Simulation summary

DFT-r2SCAN run on Cu2 Ni4 Pb1 V1 (space group I-4m2) finished: calculated density = 9.44 g/cc, E_coh per atom = 4.29 eV atom⁻¹, Fermi-level density of states = 0.599 per eV per atom
DFT-r2SCAN run on F10 Tl1 Y3 (space group Fm-3m) finished: high-frequency dielectric constant ε∞ (r2SCAN) = 2.64
DFT-r2SCAN run on Sr4CaO5 (space group P63/mmc) finished: calculated density = 4.73 g/cc, decomposition energy (negative if stable) = 59 meV/atom, E_coh per atom = 5.30 eV atom⁻¹
DFT-r2SCAN run on B2 Ru5 Si1 W2 (space group P4/mbm) finished: calculated density = 12.64 g/cc, decomposition energy (negative if stable) = -89 meV/atom, E_coh per atom = 6.85 eV atom⁻¹, Fermi-level density of states = 0.37 per eV per atom
DFT-r2SCAN run on Ga23 Ir1 O48 Sn6 (space group Cm), (1 0 -1) face finished: surface formation energy = 0.91 J m⁻²
DFT-r2SCAN run on Ge2 O6 Pt1 (space group P21/c), (1 1 -1) face finished: ionization potential (IP) = 7.43 eV
DFT-HSE06 run on ordered In0.5Al0.5N (space group Cm) finished: calculated Eg = 2.70 eV [lab value: In0.5Al0.5N (alloy, wurtzite, P63mc): optical gap 2.56 eV (film, sputtered on sapphire, degenerate n-type 10^20-10^21 cm-3, Burstein-Moss shifted)]
DFT (LDA) run on Ba3PbSn4O12 (space group P4mm) finished: atomic volume = 13.6 Å³ per atom
DFT-PBEsol run on Ir3 Os5 Ta24 (space group Im-3), (1 1 0) face finished: surface formation energy = 3.35 J m⁻²
r2SCAN+rVV10 run on Cs7In8Sb8As3Te (space group P21) finished: calculated density = 5.14 g/cc, decomposition energy (negative if stable) = 23 meV/atom, E_coh per atom = 2.79 eV atom⁻¹
DFT-r2SCAN run on Y2HfS5 (space group Pnma) finished: magnetization M = 0.00 μB per atom
DFT-r2SCAN run on Al1 Cu1 (space group Pmma) finished: calculated density = 5.80 g/cc, decomposition energy (negative if stable) = 36 meV/atom, E_coh per atom = 3.95 eV atom⁻¹, Fermi-level density of states = 0.17 per eV per atom [lab value: Al1 Cu1 (body-centered orthorhombic): density 5.13 g/cm³]